Computed values

- BiMgSe4Y4 (I4/m, No. 87): r2SCAN+rVV10, for the best-conducting or the mean polarisation (remark: above a zero of ε1 at 2.03 eV that is too damped to count) energy of the lowest-lying plasmon mode for the most conducting or the mean polarization 14.76 eV
- Cu3Zn (Pm-3m, No. 221): r2SCAN, for the best-conducting or the mean polarisation energy of the lowest-lying plasmon mode for the most conducting or the mean polarization 10.53 eV